Computed values

With DFT (PBEsol), we obtain for Ar randomly substituted for Al in Al1 Ni1 (space group #221) (defect-to-lattice-site ratio 6.1:100, corresponding to 12% of the aluminum positions) (remark: the lattice partly rebuilt itself on relaxing; a cell changed shape, which a film might not allow) a typical distance from Ar to the nearest Ar of 2.80 Å, a typical distance from Ar to the nearest Al of 2.91 Å, a typical distance from Ar to the nearest Ni of 2.47 Å, a typical distance from Al to the nearest Al of 2.75 Å, a typical distance from Al to the nearest Ni of 2.39 Å and a typical distance from Ni to the nearest Ni of 2.64 Å.